Simulation summary

| Formula | Space group | experimental value | Method | Result |
|---|---|---|---|---|
| BaMgIn6 | P4/mmm | - | r2SCAN | Ba 5d PDOS at E_F (states/eV/Ba atom) 0.30; In 5s PDOS at E_F (states/eV/In atom) 0.062; In 5p PDOS at E_F (states/eV/In atom) 0.26 |
| Mg2ZrPt5 | I4/mmm | - | r2SCAN | enthalpy of formation -1.0 eV/atom |
| Sr3YTi2O9 | P-3m1 | - | r2SCAN | enthalpy of formation -3.3 eV/atom |
| RbGaAs2O7 | P-1 | - | r2SCAN | E above hull 0.0 meV/atom; E_coh per atom 4.34 eV/atom; theoretical density 4.38 g/cm^3 |
| FeNi3Pd4 | C2/m | - | r2SCAN | mean Bader charge on iron atoms 0.76 e; mean Bader charge on nickel atoms 0.22 e; mean Bader charge on palladium atoms -0.35 e |
| Tb3Ru2Ge3 | Cmcm | - | r2SCAN | plasma frequency 2.14 eV; rms band velocity at the Fermi level 2.91 ×10⁵ m/s; interconnect figure of merit ρλ 33.6 ×10⁻¹⁶ Ω m²; ħω_p,min 1.74 eV; plasma frequency along the direction where it is highest 2.69 eV; ρ × λ (best axis) 22.9 ×10⁻¹⁶ Ω m² |
| Na2CoCl2F2 | C2/m | - | r2SCAN+U | E above hull 21 meV/atom; theoretical density 2.95 g/cm^3 |
| Bi2SnS4 | Pnma | Bi2SnS4 (hexagonal): band gap 0.54 eV | HSE06 | computed smallest direct gap 1.13 eV; computed E_gap with SO coupling 0.68 eV; computed lowest direct energy gap with spin–orbit effects 0.75 eV |
| C13H10BrNO2 | P-1 | - | r2SCAN+rVV10 | n-type DOS effective mass 5.2 m₀; effective density of states for electrons at T = 300 K 3e+20 cm⁻³; E_CB2 − E_CB1 0.01 eV; effective mass (holes) 4.6 m₀; density of states effective mass of holes 5.0 m₀; valence band effective density of states N_v at 300 K 2.8e+20 cm⁻³ |
| TaVRuGa | F-43m | - | r2SCAN | average volume per atom 15 Å³/atom |
| C9H18N2O3S | P21 | - | r2SCAN+rVV10 | V_zz(S) 3.60 ×10²¹ V/m²; asymmetry parameter η of the S EFG tensor 0.64; abs(C_Q) for S 6.04 MHz; highest-frequency S NQR line 3.22 MHz |
| ZnAuO2 | P-1 | - | r2SCAN | hole effective mass at 7° from [110] 0.35 m₀; hole eff. mass (28° from bc-plane normal) 1.3 m₀; hole effective mass at 12° from [011] 2.5 m₀ |